Simulation summary

amorphous SiO₂ with 4.1 OH groups/nm², Sn atom (in C8H25N4Sn; bonded to 4 N, and to O of the surface) of reacted Sn(NMe2)4 (turned into C8H25N4Sn (with H from the slab, on O)), 0.69 nm⁻² coverage
functional: HSE06 ΔSCF on r2SCAN+rVV10 geometries
remark: not checked against measurements; one small patch, and a learned potential made the glass; the surface is metastable, as it has a lower form; other products may be lower
core-level Sn 3d5/2 binding-energy shift (relative to Sn bonded to 4 N in gaseous Sn(NMe2)4): 0.67 eV

octahedral-to-trigonal-bipyramidal conversion [In(OH)₃(H₂O)₃] → [In(OH)₃(H₂O)₂] in water (both S = 0), balanced with H2O(l)
functional: ωB97M-V/SMD//B3LYP-D4 with no outer waters
remark: not checked against measurements
standard Gibbs energy change at 25 °C: -3.4 kJ/mol

CH₃C(CH₃)N(a) → CH₃C(CH₂)N(a) + H(a) on the Mo(111) facet
functional: optB88-vdW//rev-vdW-DF2
remark: not checked against measurements
reaction energy (each species adsorbed separately): -0.44 eV

Hf₃Al₃C₅ (space group P6₃/mmc), at the r2SCAN equilibrium geometry
functional: DFT (PBEsol)
ballistic conductance per area (across the (0001) plane): 0.0401 ×10¹⁵ S/m²
ballistic conductance per area (across the (10-10) plane): 0.291 ×10¹⁵ S/m²
ballistic conductance per area (across the (11-20) plane): 0.291 ×10¹⁵ S/m²
ballistic conductance per area (across the (10-11) plane): 0.290 ×10¹⁵ S/m²

Os (space group P63/mmc), free-standing 1.23 nm diameter [2-1-10] nanowire, 23 atoms per repeat, 300 K, current along the wire
functional: PBEsol on rescaled r2SCAN geometries
remark: not checked against measurements; functionals differ widely on its moments; its moments gain little, and may vanish with more k-points
ballistic conductance: 21.1 G₀
ballistic conductance per cross-sectional area: 1.40 ×10¹⁵ S/m²
ratio to the bulk's ballistic conductance per area: 1.18
ratio to the bulk's conductivity (at the same constant relaxation time): 0.736

CH₂CHCCH adsorbed on the Si-terminated (101̄1) surface of hexagonal MoSi₂
functional: optB88-vdW//rev-vdW-DF2
remark: the same calculation in rev-vdW-DF2 missed its lab check on binding energies
harmonic free energy of adsorption at 10 Pa (200 °C): -1.83 eV
harmonic free energy of adsorption at 10 Pa (300 °C): -1.51 eV
harmonic free energy of adsorption at 10 Pa (400 °C): -1.19 eV

amorphous TiO₂ with 4.1 OH/nm², reaction O-[C3H9Si]* + HfCl4 → O-HfCl3* + [C3H9Si]Cl at a full inhibitor layer of (dimethylamino)trimethylsilane (bound by SiMe3(NMe2) + H* → SiC3H9* + C2H7N; 3.4 per nm²), 1.46 nm² supercell, gas pressure 10 Pa
functional: transition-state theory on r2SCAN+rVV10
remark: not checked against measurements; from a constrained structure, not a true saddle; one patch of a glass that a learned potential made; the top may be a constrained point on the way into the layer; with estimated vibrations
Arrhenius activation energy of the reaction from the adsorbed state (250 °C): 0.46 eV
log10 of the prefactor of the reaction from the adsorbed state in s⁻¹ (250 °C): 12.1
log10 of the rate constant of the reaction from the adsorbed state in s⁻¹ (250 °C): 7.6
log10 of the reaction probability per collision (250 °C): -5.8

hydroxylated m-ZrO₂(1̄11), bridging OH coverage 4.5 nm⁻², reaction O-[C6H11]* + Ru(EtCp)2 → O-Ru(EtCp)* + [C6H11]EtCp (Ru(EtCp)2 = bis(ethylcyclopentadienyl)ruthenium) at a full inhibitor layer of 3-hexyne (bound by hexyne + H* → C6H11*; 3.0 per nm²), less one molecule per cell,, 1.33 nm² supercell, gas pressure 10 Pa
functional: transition-state theory on ωB97M-V//r2SCAN+rVV10
remark: not checked against measurements; from a constrained structure, not a true saddle; other bonds change too; the reference layer relaxed to a lower form; the separated products may be too high; with estimated vibrations
log10 of the net rate per site in s⁻¹, ignoring competing reactions (150 °C): -35.0
log10 of the net rate per site in s⁻¹, ignoring competing reactions (250 °C): -28.6
log10 of the net rate per site in s⁻¹, ignoring competing reactions (350 °C): -24.3